r2SCAN+rVV10 predicts that a Zr atom (bonded to 12 C) of gaseous bis(cyclopentadienyl)dimethylzirconium (ZrCp2Me2) (isolated, in vacuum) has a shortest Zr–C bond length of 2.27 Å and a maximum bond distance r_max(Zr–C) of 2.56 Å.